First-principles data

Within ωB97X-D3(BJ), gas-phase ligand exchange between TiBr4 and SiH2Cl2 to form TiBr3Cl and SiH2BrCl is found to have a Ti-Br distance (reacting bond in the first reactant) of 2.30 Å, a Ti-Br Mayer bond order (reacting bond in the first reactant) of 1.24, a Hirshfeld charge on the Ti in the first reactant of 0.30 e, a Si-Cl distance (reacting bond in the second reactant) of 2.04 Å, a Si-Cl Mayer bond order (reacting bond in the second reactant) of 1.18 and a Hirshfeld charge on the Si in the second reactant of 0.35 e.
the reactant complex for gas-phase abstraction from TiBr4 by atomic hydrogen to give TiBr3 and HBr (doublet state) was studied in ωB97X-D3(BJ), where its Ti-Br distance (bond that the reaction breaks) equals 2.30 Å, its Ti-Br Mayer bond order (bond that the reaction breaks) equals 1.24, its H-Br distance (bond that the reaction forms) equals 3.78 Å and its H-Br Mayer bond order (bond that the reaction forms) equals 0.00.
Within ωB97X-D3(BJ), gaseous TiBr2 (name: titanium dibromide) is found to have a Ti-Br distance (center to ligand) of 2.393 Å and a Br-Ti-Br angle of 180 degrees.
gas-phase ligand exchange between TiBr4 and Al(CH3)2Cl to form TiBr3Cl and Al(CH3)2Br was studied in ωB97X-D3(BJ), where its Ti-Br distance (reacting bond in the first reactant) equals 2.30 Å, its Ti-Br Mayer bond order (reacting bond in the first reactant) equals 1.24, its Hirshfeld charge on the Ti in the first reactant equals 0.30 e, its Al-Cl distance (reacting bond in the second reactant) equals 2.11 Å, its Al-Cl Mayer bond order (reacting bond in the second reactant) equals 1.14 and its Hirshfeld charge on the Al in the second reactant equals 0.58 e.
gaseous TiBr4 (name: titanium tetrabromide) was studied in ωB97X-D3(BJ), where its Ti-Br distance (center to ligand) equals 2.299 Å, its smallest Br-Ti-Br angle equals 109 degrees and its largest Br-Ti-Br angle equals 110 degrees.
Within ωB97X-D3(BJ), the transition state of the gas-phase ligand exchange TiBr4 + Al(CH3)3 → Ti(CH3)Br3 + Al(CH3)2Br (singlet path, step 2 of 2) is found to have a Ti-Br distance (bond that the reaction breaks) of 2.77 Å, a Ti-Br Mayer bond order (bond that the reaction breaks) of 0.45, a Al-C distance (bond that the reaction breaks) of 2.48 Å, a Al-C Mayer bond order (bond that the reaction breaks) of 0.23, a Ti-C distance (bond that the reaction forms) of 2.11 Å and a Ti-C Mayer bond order (bond that the reaction forms) of 1.04.
Within ωB97X-D3(BJ), the gas-phase ligand exchange TiBr4 + AlH(CH3)2 → TiHBr3 + Al(CH3)2Br is found to have a Ti-Br distance (reacting bond in the first reactant) of 2.30 Å, a Ti-Br Mayer bond order (reacting bond in the first reactant) of 1.24, a Hirshfeld charge on the Ti in the first reactant of 0.30 e, a Al-H distance (reacting bond in the second reactant) of 1.59 Å, a Al-H Mayer bond order (reacting bond in the second reactant) of 0.94 and a Hirshfeld charge on the Al in the second reactant of 0.55 e.
gaseous TiBr (name: titanium monobromide) was studied in ωB97X-D3(BJ), where its Ti-Br distance equals 2.412 Å.
gas-phase protolytic ligand exchange between TiBr4 and CH3CH(CH3)OH forming Ti(CH3CH(CH3)O)Br3 and HBr was studied in ωB97X-D3(BJ), where its Ti-Br distance (reacting bond in the first reactant) equals 2.30 Å, its Ti-Br Mayer bond order (reacting bond in the first reactant) equals 1.24, its Hirshfeld charge on the Ti in the first reactant equals 0.30 e, its H-O distance (reacting bond in the second reactant) equals 0.96 Å and its H-O Mayer bond order (reacting bond in the second reactant) equals 0.98.
the gas-phase insertion reaction of SiH2 with TiBr4 giving Ti(SiH2Br)Br3 was studied in ωB97X-D3(BJ), where its Ti-Br distance (broken bond, in the product) equals 3.78 Å, its Ti-Br Mayer bond order (broken bond, in the product) equals 0.06, its Ti-Si distance (new bond in the product) equals 2.49 Å, its Ti-Si Mayer bond order (new bond in the product) equals 0.94, its Si-Br distance (new bond in the product) equals 2.22 Å and its Si-Br Mayer bond order (new bond in the product) equals 1.11.
the gas-phase complex formed between TiBr4 and HN(CH3)2 before protolysis releases HBr and leaves Ti(N(CH3)2)Br3 (singlet state) was studied in ωB97X-D3(BJ), where its Ti-Br distance (bond that the reaction breaks) equals 2.35 Å, its Ti-Br Mayer bond order (bond that the reaction breaks) equals 1.13, its H-N distance (bond that the reaction breaks) equals 1.02 Å, its H-N Mayer bond order (bond that the reaction breaks) equals 0.94, its Ti-N distance (bond that the reaction forms) equals 2.31 Å and its Ti-N Mayer bond order (bond that the reaction forms) equals 0.42.
Within ωB97X-D3(BJ), the transition state for gas-phase ligand exchange between TiBr4 and Si2H6 to give TiHBr3 and SiH3SiH2Br (singlet pathway) is found to have a Ti-Br distance (breaking bond) of 2.50 Å, a Ti-Br Mayer bond order (breaking bond) of 0.74, a Si-H distance (breaking bond) of 1.68 Å, a Si-H Mayer bond order (breaking bond) of 0.38, a Ti-H distance (forming bond) of 1.75 Å and a Ti-H Mayer bond order (forming bond) of 0.51.
Within ωB97X-D3(BJ), the post-reactive complex in the gas-phase abstraction reaction of TiBr4 with SiH3 to give TiBr3 and SiH3Br (doublet state) is found to have a Ti-Br distance (bond that the reaction breaks) of 2.59 Å, a Ti-Br Mayer bond order (bond that the reaction breaks) of 0.49, a Si-Br distance (bond that the reaction forms) of 2.28 Å and a Si-Br Mayer bond order (bond that the reaction forms) of 0.91.